* MgZnSe2 (P-4m2), Ge on Zn's site, an ordered alloy, with the pure elements as reservoirs: r2SCAN+rVV10 with HSE06 band edges (remark: not checked against measurements) defect formation energy with EF halfway between the VBM and CBM 2.22 eV, lowest-formation-energy charge state at midgap 0.00 e